DFT results

compound  case  functional  remark  energy difference between heaped or upright and flat-lying structures (former minus latter) [eV]
a 3-atom Mn cluster on monolayer MoTe2  unreacted with the surface  rev-vdW-DF2  the same calculation in r2SCAN+rVV10 missed its lab check; an atom lies within the surface; rests on an intact structure that is metastable against reacting with the surface; its magnetic state differs between methods  -1.39